Simulation summary

Calculations on a sheet of TeSe2 (space group R-3m) (1 layer) with HSE06+D3 yield a mean nearest-neighbor separation of 2.789 angstrom, a z_max − z_min of the atomic positions of 3.272 angstrom and a lattice parameter a of 3.913 angstrom.

Calculations on a slab model of the (001) surface of intermetallic Pd2AuCu2 (approximately 9 Å in thickness, {110}-oriented in the parent tetragonal frame, zinc in place of the outermost palladium) with PBEsol yield a mean nearest-neighbor separation of 2.522 angstrom, a z_max − z_min of the atomic positions of 7.179 angstrom and a first-neighbor distance from a substitutional site to the film's host atoms of 2.474 angstrom.

With r2SCAN, we obtain for the (100) intermetallic Zn2Ga2Al3 surface (space group C2/m) (5.7 Å thick film) a mean nearest-neighbor separation of 2.645 angstrom, an extent of the slab's atomic coordinates along the surface normal of 4.910 angstrom and a minimum distance between any two atoms of 2.610 angstrom.

With PBEsol, we obtain for the (110) intermetallic FeCo5Ga4 surface (space group P4/mmm) (4.0 Å thick film) a mean nearest-neighbor separation of 2.420 angstrom, an extent of the slab's atomic coordinates along the surface normal of 2.556 angstrom and a minimum distance between any two atoms of 2.312 angstrom.

Calculations on the (110) surface of Pd8Au2Te (space group C2/m) (11.6 Å film) with r2SCAN yield a mean nearest-neighbor separation of 2.718 angstrom, an extent of the slab's atomic coordinates along the surface normal of 11.14 angstrom and a minimum distance between any two atoms of 2.587 angstrom.

Calculations on the (11-20) surface of hafnium tantalum niobium carbide HfTaNb2C4 (space group R3m) (7.9 Å thick film) with r2SCAN yield a mean nearest-neighbor separation of 2.145 angstrom, an extent of the slab's atomic coordinates along the surface normal of 6.341 angstrom and a minimum distance between any two atoms of 2.076 angstrom.

With r2SCAN, we obtain for the (100) surface of cesium rubidium bismuth sulfide CsRbBi2S4 (space group C2) (19.6 Å thick film) a mean nearest-neighbor separation of 2.747 angstrom, an extent of the slab's atomic coordinates along the surface normal of 18.39 angstrom and a minimum distance between any two atoms of 2.533 angstrom.

With r2SCAN, we obtain for the (110) surface of ScRh4 (space group I4/m) (4.3 Å film) a mean nearest-neighbor separation of 2.565 angstrom, an extent of the slab's atomic coordinates along the surface normal of 2.535 angstrom and a minimum distance between any two atoms of 2.535 angstrom.

Calculations on the (110) intermetallic PdNi3 surface (space group P4/mmm) (7.3 Å thick film) with PBEsol yield a mean nearest-neighbor separation of 2.411 angstrom, an extent of the slab's atomic coordinates along the surface normal of 5.764 angstrom and a minimum distance between any two atoms of 2.348 angstrom.

With PBEsol, we obtain for the (100) intermetallic Ag4Zn3 surface (space group I4/mmm) (7.6 Å thick film) a mean nearest-neighbor separation of 2.631 angstrom, an extent of the slab's atomic coordinates along the surface normal of 6.247 angstrom and a minimum distance between any two atoms of 2.536 angstrom.

With r2SCAN, we obtain for the (100) surface of BaGeO3 (space group P212121) (4.6 Å film) a mean nearest-neighbor separation of 1.903 angstrom, an extent of the slab's atomic coordinates along the surface normal of 2.280 angstrom and a minimum distance between any two atoms of 1.708 angstrom.

Calculations on a (001) film of YSc2Te4 (about 13 Å thick (on the ordered crystal's own axes), with S for the outermost Te) with PBEsol yield a mean nearest-neighbor separation of 2.654 angstrom, a z_max − z_min of the atomic positions of 11.46 angstrom and a first-neighbor distance from a substitutional site to the film's host atoms of 2.297 angstrom.